B4La2Rh5 (Fmmm), (111) face, outermost layer a half-occupied layer of Rh, subsurface La
functional: DFT-r2SCAN
surface energy: 1.80 J/m²

Sn2YZn (P4/nmm), (112) face, outermost layer Sn, subsurface Y2Zn2Sn2
functional: DFT-r2SCAN
surface energy: 0.80 J/m²

Ni4SbSn3 (Pmm2), (010) face, outermost layer a half-occupied layer of SnSb, subsurface 2 Ni
functional: DFT-r2SCAN
surface energy: 1.71 J/m²

CuNbO3 (P21/c), (010) surface, ending in 2 O over O
functional: DFT-r2SCAN
surface energy: 0.95 J/m²

CsO2PS (P-1), (001) face, outermost layer S, subsurface Cs
functional: r2SCAN+rVV10
surface energy: 0.20 J/m²

Zr3AuIn2 (P4/mmm), (100) surface, ending in half a plane of AuIn2 over 3 Zr
functional: DFT-r2SCAN
surface energy: 1.65 J/m²

cubic antiperovskite Ba3OSn, (100) face, outermost layer a half-occupied layer of Ba2O, subsurface BaSn
functional: r2SCAN+rVV10
surface energy: 0.74 J/m²

CaC2O4 (calcium oxalate) (Pmna), (001) face, outermost layer CaO, subsurface 2 O
functional: DFT-r2SCAN
surface energy: 0.45 J/m²

MnNbP (Pnma), (001) face, outermost layer Mn, subsurface P
functional: DFT-r2SCAN
surface energy: 2.03 J/m²

HfTe3 (P21/m), (100) surface, ending in Te over Te and Hf
functional: r2SCAN+rVV10
surface energy: 0.33 J/m²

Tl3PO4 (thallous phosphate) (P63), (11-20) face, outermost layer Tl, subsurface Tl
functional: DFT-r2SCAN
surface energy: 0.19 J/m²

CuNbO3F (P-1), (001) surface, ending in O over O and Cu
functional: DFT-r2SCAN
surface energy: 0.90 J/m²

(NH4)2PaF7 (ammonium heptafluoroprotactinate) (P21/c), (001) face, outermost layer a half-occupied layer of H, subsurface H
functional: r2SCAN+rVV10
surface energy: 0.35 J/m²

InPd2Sr2 (C2/c), (001) face, outermost layer a half-occupied layer of In, subsurface Sr
functional: DFT-r2SCAN
surface energy: 0.86 J/m²

K2P2S7Sm (C2), (20-1) face, outermost layer S, subsurface SmS3
functional: r2SCAN+rVV10
surface energy: 0.28 J/m²

BeSb2Si (I-42d), (101) face, outermost layer a half-occupied layer of Sb, subsurface Be
functional: r2SCAN+rVV10
surface energy: 0.96 J/m²